{"formula": "cubic Al3Sc", "sg": "Pm-3m", "case": "shear displacement of 1/6[11-2] across the (111) slip plane, between atomic planes 2.34 Å apart, under 2% tensile biaxial strain in the plane", "xc": "PBEsol on r²SCAN geometries", "remark": "not checked against measurements", "unstable stacking fault energy γ_usf with relaxation only normal to the slip plane [mJ/m²]": 573, "generalised stacking fault energy at complete slip, with relaxation restricted to the normal direction [mJ/m²]": 531}
{"formula": "bare (0001) surface of α-Al2O3", "case": "N atom (in C4H12NSi; bonded to 2 C and Si, and to Al of the surface) of reacted SiH3(NEt2) (split into C4H12NSi (on Al and O) and H (on Al)), coverage 0.73 per nm²", "xc": "PBEsol ΔSCF on r²SCAN+rVV10 geometries", "remark": "not checked against measurements; other products may be lower", "core-level N 1s binding-energy shift (relative to N bonded to 2 C and Si in gaseous SiH3(NEt2)) [eV]": 0.45}